| formula | space group | case | theory | remark | +2/0 charge-state transition energy at the dislocation core, referenced to the bulk valence band edge [eV] | 0/-2 charge-state transition energy at the dislocation core, referenced to the bulk valence band edge [eV] |
|---|---|---|---|---|---|---|
| GaN | #186 | P substituting for N at an a-type threading edge dislocation (TED), Burgers vector 1/3⟨11-20⟩, line along [0001], glide plane (1-100), core structure: 8 ring, one defect per 10.4 Å of line | DFT (r2SCAN) | not checked against measurements | 0.83 | 1.98 |